DFT (r2SCAN) run on amorphous InGaZnO4 quenched at 270 K/ps, Ga atom (bonded to 4 O; 3.40 Å from the defect) at an O vacancy (charge +2; the missing O was bonded to 1 In, 1 Ga and 2 Zn; nearest metals Ga at 2.2 Å, In at 2.4 Å, Zn at 2.7 Å, Zn at 2.9 Å and Ga at 3.3 Å) (remark: such values missed their lab check; a learned potential made the glass) finished: ⁷¹Ga NMR quadrupolar coupling parameter C_Q = 19.4 MHz, EFG tensor asymmetry = 0.33
RPBE//r2SCAN+rVV10 run on hydroxylated monoclinic HfO2(-111), with 2.3 terminal OH and 2.3 bridging OH per nm², reaction O-H* + AlMe2Cl → O-AlMeCl* + CH4 (first ligand exchange), 1.31 nm² cell (remark: r2SCAN+rVV10 missed its lab check on barriers) finished: activation energy from the adsorbed state = 0.64 eV, TS energy relative to isolated reactants = -0.13 eV, reverse barrier height measured from the adsorbed product state = 2.04 eV
LAK on r2SCAN geometries run on amorphous In-Ga-Zn oxide (In:Ga:Zn = 4:1:1), In atom (bonded to 6 O at 2.14 to 2.30 Å) (the lower in coupling of 2 such), defect-free, quenched sample 4 (remark: such values missed their lab check, which had only other elements; a learned potential made the glass; the sign means little, as η is near 1) finished: quadrupole coupling constant C_Q of ¹¹⁵In = -98 MHz
ωB97M-V//ωB97X-D3(BJ) run on gas-phase dissociation Mo(NtBu)(OH) → Mo(NtBu) + OH (remark: not checked against measurements; a ground state's spin is unsure) finished: bond strength (BDE, 0 K) = 5.02 eV
r2SCAN+rVV10 run on amorphous Al2O3 with 7.2 OH per nm², reaction [C6H6N]* + WF6 → F* + [C6H6N]WF5 at a full inhibitor layer of aniline (bound by aniline + OH* → C6H6N* + H2O; 4.5 per nm²), 1.11 nm² cell (remark: not checked against measurements; from a constrained structure, not a true saddle; one patch of a glass that a learned potential made; the slab has a lower form; the top may be a constrained point on the way into the layer) finished: ETS relative to the separated reactants = 1.13 eV, activation barrier from the adsorbed state = 1.44 eV
HISS run on beta-Si3N4 (P63/m), interstitial Ag, net spin 1 μB at charge -2 and 0 μB at charge -3 (remark: one charge is never the lowest (negative U)) finished: mass-weighted atomic displacement between the relaxed -2 and -3 charge states = 1.26 amu^½ Å, largest shift in atomic position between the relaxed -2 and -3 charge states = 0.11 Å
RPBE//r2SCAN+rVV10 run on fluorinated anatase TiO2(101) (10.3 F nm⁻²), reaction Ti(acac)* + F* + Hacac(g) → Ti(acac)2* + HF(g) at a top Ti atom (originally bonded to 4 O and 2 F), in-plane supercell area: 1.16 nm2 (remark: not checked against measurements; crowded by its periodic images) finished: ligand uptake energy (negative = exothermic) = 1.30 eV
r2SCAN+rVV10//rev-vdW-DF2 run on conversion of adsorbed Rh(CH2CHCH2)3 and adsorbed oxygen into adsorbed Rh(CH2CHCH2)2 and adsorbed CH2CHCH2O on Rh(111) (remark: the same calculation in rev-vdW-DF2 missed its lab check; a lower path, on which other bonds change too, may exist; only an estimate, as no saddle converged; the slab's lower magnetic state isn't used) finished: activation energy Ea (reference: reactants adsorbed separately) = 0.22 eV
ωB97M-V//r2SCAN+rVV10 run on ClF3/Si(100)-(2×1)-F (one F bonded to each dimer atom), coverage 0.85 per nm², reacted: split into Cl (on Si) and 3 × F (on Si), 3 Cl-F bonds opened (remark: not checked against measurements; other products may be lower) finished: energy of reactive adsorption from the gas phase, negative for exothermic adsorption = -12.28 eV
rev-vdW-DF2 run on Pt_Ni in NiSi2(111) (Si-terminated, site depth 0.7 Å) finished: perpendicular height of platinum measured from the outermost atoms of the clean surface = -0.60 Å, shift of Pt from its lattice site = 0.11 Å, closest platinum–silicon contact distance = 2.43 Å, Bader charge on Pt = -1.85 e, largest shift in a host atom's position = 0.15 Å
DFT (r2SCAN) run on cubic CoSi2 (Fm-3m), fluorite structure, uniaxial tension along [100], all other stress components relaxed (remark: run without spin, though a magnetic state lies lower at the highest stress) finished: σ_true at 1% tensile strain = 1.37 GPa, σ_true at 2.5% tensile strain = 3.23 GPa, σ_true at 5% tensile strain = 6.09 GPa, σ_true at 7.5% tensile strain = 8.68 GPa, σ_true at 10% tensile strain = 11.0 GPa, σ_true at 12.5% tensile strain = 13.1 GPa
rev-vdW-DF2 run on TMS-functionalized SiO2(101) (α-cristobalite, 2.4 OTMS and 2.4 OH per nm²), band of the antisymmetric C-H stretch of CH3 bonded to Si (24 modes per cell), slab model with a cell area of 1.6 nm² (remark: one of several forms of this termination) finished: mean length of the bonds involved in the stretch = 1.102 Å
LAK on r2SCAN geometries run on amorphous Ga2O3, O atom (bonded to 3 Ga at 1.84 to 1.92 Å) (the highest in coupling of 3 such), pristine structure from quench run 4 (remark: such values missed their lab check; a learned potential made the glass) finished: ¹⁷O NMR quadrupolar coupling parameter C_Q = 5.77 MHz
PBE0-D3(BJ) run on gas-phase reaction InH2Cl → InH2 + Cl finished: interatomic distance from indium to the chlorine atom of the leaving ligand in the reactant = 2.345 Å, sum of Wiberg-Mayer bond orders to the leaving ligand = 0.90, relaxed force constant (1/compliance constant) of the scissile bond = 194 N/m, q_Bader(leaving ligand) in the reactant = -0.63 e, electronic dissociation energy to unrelaxed fragments = 424 kJ mol⁻¹
B2GP-PLYP-D3(BJ)//ωB97X-D3(BJ) run on gaseous SnEtCl, name: chloro(ethyl)tin (remark: not checked against measurements) finished: ionization energy without geometry relaxation = 8.46 eV, IE_ad = 8.08 eV, electron affinity (vertical) = 1.03 eV, adiabatic electron affinity = 1.21 eV, VDE of the anion = 1.28 eV
r2SCAN with HSE06 band edges run on cubic BAs, P_As finished: only stable charge state = 0.00 e
binary-encounter-Bethe (BEB) theory on Hartree-Fock orbitals with an ωB97M-V threshold run on gaseous ScCl3(C2H4), name: trichloro(ethylene)scandium (remark: not checked against measurements; Hartree-Fock's electronic state may differ from DFT's) finished: total ionisation cross section σ_ion for 12 eV electrons = 0.0989 Å², total ionisation cross section σ_ion for 15 eV electrons = 2.02 Å², total ionisation cross section σ_ion for 20 eV electrons = 6.13 Å², total ionisation cross section σ_ion for 30 eV electrons = 11.6 Å², total ionisation cross section σ_ion for 50 eV electrons = 16.0 Å², total ionisation cross section σ_ion for 70 eV electrons = 16.9 Å²
r2SCAN+rVV10 run on 6-cation-layer free-standing (0001) slab of hexagonal wurtzite ZnO (P63mc), 2×2 supercell, 2 Cl⁻ adsorbed on the positive surface and as many H⁺ on the negative surface per 36 Å² cell (remark: not checked against measurements) finished: average M–Cl_3c bond length on the positive polar face = 2.49 Å, average Bader charge of 3-fold coordinated Cl on the positive polar surface = -0.62 e, average M–O_4c bond length on the positive polar face = 1.98 Å, average Bader charge of 4-fold coordinated O on the positive polar surface = -1.26 e
B2GP-PLYP-D3(BJ)//ωB97X-D3(BJ) run on gaseous SnF2Cl, name: chlorodifluorotin (remark: not checked against measurements) finished: ionization energy without geometry relaxation = 10.54 eV, IE_ad = 9.54 eV, electron affinity (vertical) = 3.46 eV, adiabatic electron affinity = 4.17 eV, VDE of the anion = 4.63 eV
ωB97M(2)//PBE0-D3(BJ) run on gas-phase reaction Pb(OMe)2 → PbH(OMe) + HCHO (remark: not checked against measurements) finished: ΔH_298K for the reaction = 149.8 kJ mol⁻¹
optB88-vdW//PBE0-D3(BJ) run on gas-phase reaction CH3NCHC(CH2)OH → CH2C(OH)CHN + CH3 finished: ΔH_298K of reaction = 328.3 kJ mol⁻¹
optB88-vdW//r2SCAN+rVV10 run on W (110), bare, reaction Mo(PhEt)2 → C16H19Mo* + H* (by C-H scission; Mo(PhEt)2 = bis(ethylbenzene)molybdenum) at a full inhibitor layer of (dimethylamino)trimethylsilane (bound by SiMe3(NMe2) → SiC5H14N* + ½ H2; 2.0 per nm²), 1.48 nm² periodic slab model (remark: not checked against measurements; an unconfirmed saddle; other bonds change too; the inhibitors move aside, over an unknown barrier) finished: activation barrier from the adsorbed state = 2.18 eV
B2GP-PLYP-D3(BJ)//ωB97X-D3(BJ) run on the gas-phase dissociative electron attachment e⁻ + RuH4 → RuH3⁻ + H (remark: not checked against measurements; a ground state's spin is unsure) finished: 0 K thermochemical limit for the reaction = 1.94 eV
DFT (r2SCAN) run on interstitial H in a stack of orthorhombic Hf0.5Zr0.5O2 between W(001) electrodes, 1.4 Å from the electrode's outer plane at interface 1, 7.5×10¹³ per cm² (remark: one site in one model) finished: Bader electron transfer from the defect to the electrode = -0.41, shortest bond distance from the H atom, to a neighboring W = 1.79 Å, qB(H), the net Bader charge = -0.61 e